Simulation summary

| Crystal | System | Method | Remark | Shortest bond length Ru-Al [Å] | Longest bond length Ru-Al [Å] | Shortest bond length Ru-Ru [Å] | Longest bond length Ru-Ru [Å] | Bond length Ru-F (to the adsorbate) [Å] |
|---|---|---|---|---|---|---|---|---|
| pristine RuAl (110) facet | surface Ru atom (bonded to 6 Al and 4 Ru, and to F of the adsorbate; level with the adsorbate-free surface's top heavy atom; one of 2 alike) beside reacted SiF4 (split into F3Si (on Ru) and F (on Al and Ru)), surface coverage 1.00 nm⁻² | r²SCAN+rVV10 | other products may be lower | 2.50 | 2.76 | 2.86 | 3.05 | 2.37 |